[TASK] O vacancy near the SiO2 interface on the polar faces of 4H-SiC (model 3), 0.8 Å from interface 1 on the amorphous SiO2 side, Si-face (0001) 4H-SiC/SiO2 interface, bonded to 2 Si atoms (remark: one site in one model; one charge is only metastable; the same calculation in HSE06 missed its lab check): ε(+2/0) − E_VBM, 4H-SiC = -0.56 eV, ε(+1/0) − E_VBM, 4H-SiC = -1.35 eV
[HSE06] a Si vacancy near the interface of Al2O3 on 4H-SiC(0001), 5.9 Å into the 4H-SiC from interface 1, the Si face, (0001), of 4H-SiC against Al2O3, at a site bonded to 4 C (remark: one site in one model; a metastable level; the defect moves or rebonds away from this site; this method missed its lab check): ε(+1/-1) − E_VBM, 4H-SiC = 2.05 eV